Computed values

RPA@r²SCAN run on C2SnTi6Tl (space group Fm-3m) finished: mixing energy relative to Ti3SnC and Ti3TlC in the Pm-3m structure = -8.221 meV/atom